Calculations on e + NbFCl₂ → F + NbCl₂+ + 2e (dissociative ionization, gas phase) with PBE0-D3(BJ)//ωB97X-D3(BJ) (remark: not checked against measurements) yield a thermochemical threshold at 0 K of 13.77 eV.
Calculations on the reaction cyclo[CH(SiCl3)CHCHCHCH]* → cyclo[CH(SiCl2)CHCHCHCH]* + Cl* on Si-terminated NiSi2(111) with rev-vdW-DF2 (remark: this method missed its lab check) yield an ETS − EIS, with the adsorbed reactant as initial state of 1.34 eV and a transition-state energy relative to the gas-phase reactant of -0.15 eV.